Compound  Symmetry  Case  Method  Remark  Result
Sc2TeS  R3m  -  r2SCAN meta-GGA  -  electronic density of states near the Fermi level (within about 0.2 eV) 0.227 states/eV per atom; ⟨vF⟩ 2.812 10⁵ m/s
(110) LaYAuZn surface  P4mm  7.7 Å thick layer  vdW-DF-C09  doubtful  electronic density of states near the Fermi level (within about 0.2 eV) 0.960 states/eV per atom
SrAuBi₂  -  (100)-oriented film, film thickness ~7 Å, plane indexed on the ordered lattice  DFT-LDA  doubtful  electronic density of states near the Fermi level (within about 0.2 eV) 0.604 states/eV per atom
RuPt₄Pd  P4/mmm  -  DFT-LDA  -  electronic density of states near the Fermi level (within about 0.2 eV) 1.381 states/eV per atom
MgZr₂Au₃  -  (101)-oriented film, thickness ≈ 12 Å, indexed as {301} in the underlying tetragonal cell, Cu substituted for the outermost Au  vdW-DF-C09  -  electronic density of states near the Fermi level (within about 0.2 eV) 0.798 states/eV per atom
BaPdSb₂  Cmcm  -  r2SCAN-L  doubtful  electronic density of states near the Fermi level (within about 0.2 eV) 0.327 states/eV per atom
(001) CoTi₂Se₄ surface  C2/m  10.7 Å thick layer  GGA-PBEsol  -  electronic density of states near the Fermi level (within about 0.2 eV) 0.583 states/eV per atom; spin polarization near the Fermi level 7.56 %; maximum atom-resolved spin moment 0.474 μ_B
(0001) Sc₃Zr surface  P6₃/mmc  5.1 Å thick layer  r2SCAN+D3(BJ)-ATM  -  electronic density of states near the Fermi level (within about 0.2 eV) 1.730 states/eV per atom
(010) Ni₅Ge surface  Cmmm  20.7 Å thick layer  HISS  doubtful: the cells may be in different spin or electronic states, so their differences needn't come from the stated change  electronic density of states near the Fermi level (within about 0.2 eV) 0.233 states/eV per atom; spin polarization near the Fermi level -5.06 %; maximum atom-resolved spin moment 0.908 μ_B
Ga₃NAsSb  Cm  -  r2SCAN meta-GGA  -  electronic density of states near the Fermi level (within about 0.2 eV) 0.099 states/eV per atom
TaPt4  I4/m  (100) surface, 12.5 Å film  r2SCAN meta-GGA  -  electronic density of states near the Fermi level (within about 0.2 eV) 0.672 states/eV per atom
(112̄0) IrRhZn₄Si₂ surface  P6̄m2  4.0 Å thick layer  r2SCAN+SOC  -  electronic density of states near the Fermi level (within about 0.2 eV) 0.544 states/eV per atom
(101̄0) Hf₃RhPd₂Al₃ surface  P6̄2m  12.4 Å thick layer  r2SCAN meta-GGA  -  electronic density of states near the Fermi level (within about 0.2 eV) 0.610 states/eV per atom
(112̄0) AgMnSe₂ surface  P3̄m1  7.5 Å thick layer  r2SCAN+rVV10  -  electronic density of states near the Fermi level (within about 0.2 eV) 0.522 states/eV per atom; spin polarization near the Fermi level 99.91 %; maximum atom-resolved spin moment 4.141 μ_B
(110) VNiGe surface  Pnma  9.3 Å thick layer  r2SCAN meta-GGA  -  electronic density of states near the Fermi level (within about 0.2 eV) 0.889 states/eV per atom
(010) CuTiGe surface  Pnma  9.5 Å thick layer  vdW-DF3-opt2  -  electronic density of states near the Fermi level (within about 0.2 eV) 0.740 states/eV per atom
(101) CaIr₂Zn₄ surface  I4/mmm  4.1 Å thick layer  HSE06 hybrid DFT  -  electronic density of states near the Fermi level (within about 0.2 eV) 0.324 states/eV per atom
A-type Tb₂O₃  -  -  HSE06 hybrid DFT  doubtful: the run may have ended in a false, metastable or unconverged electronic or spin state  electronic density of states near the Fermi level (within about 0.2 eV) 0.791 states/eV per atom; spin polarization near the Fermi level -100 %
(110) LaYAg₂ surface  P4/mmm  10.3 Å thick layer  GGA-PBEsol  -  electronic density of states near the Fermi level (within about 0.2 eV) 1.053 states/eV per atom
NbNi2Al  P4/mmm  (110) surface, 13.7 Å film  r2SCAN meta-GGA  -  electronic density of states near the Fermi level (within about 0.2 eV) 0.588 states/eV per atom
(001) Mg₂Pd₃Zn₄ surface  C2/m  15.0 Å thick layer  EV93  -  electronic density of states near the Fermi level (within about 0.2 eV) 0.323 states/eV per atom
(101) Ta₅W₄Zn surface  P4/mmm  6.3 Å thick layer  GGA-PBEsol  -  electronic density of states near the Fermi level (within about 0.2 eV) 1.063 states/eV per atom
LaCo₂Ga₅  Immm  -  BEEF-vdW  -  electronic density of states near the Fermi level (within about 0.2 eV) 0.536 states/eV per atom
(0001) Ta₄Nb₃ surface  R3̄m  13.2 Å thick layer  DFT-LDA  -  electronic density of states near the Fermi level (within about 0.2 eV) 1.216 states/eV per atom
(311) L12 Ni₃Fe surface  -  4.2 Å thick layer  r2SCAN meta-GGA  -  electronic density of states near the Fermi level (within about 0.2 eV) 0.699 states/eV per atom; spin polarization near the Fermi level -59.41 %; maximum atom-resolved spin moment 3.304 μ_B
WRh  -  (110)-oriented film, film thickness ~8 Å, {100}-oriented with respect to the parent cubic axes, Ir in place of the outermost Rh  rMGGAC  -  electronic density of states near the Fermi level (within about 0.2 eV) 0.931 states/eV per atom
(112̄0) TiTa₂WN₄ surface  P3m1  5.8 Å thick layer  GGA-PBEsol  -  electronic density of states near the Fermi level (within about 0.2 eV) 0.685 states/eV per atom
Pd2Te3  R-3m  (11-20) surface, 4.0 Å film  optB88-vdW  -  electronic density of states near the Fermi level (within about 0.2 eV) 0.393 states/eV per atom
(100) BaAuIn₃ surface  I4mm  4.7 Å thick layer  r2SCAN meta-GGA  -  electronic density of states near the Fermi level (within about 0.2 eV) 0.776 states/eV per atom
Y6AlSb2  P-62m  (10-10) surface, 21.2 Å film  HSEsol  -  electronic density of states near the Fermi level (within about 0.2 eV) 0.828 states/eV per atom
ScZr₂Zn₆  P6/mmm  -  vdW-DF2  -  electronic density of states near the Fermi level (within about 0.2 eV) 0.766 states/eV per atom
(101̄1) Sc₄HfAl₂ surface  R3̄m  8.2 Å thick layer  GGA-PBEsol  -  electronic density of states near the Fermi level (within about 0.2 eV) 1.628 states/eV per atom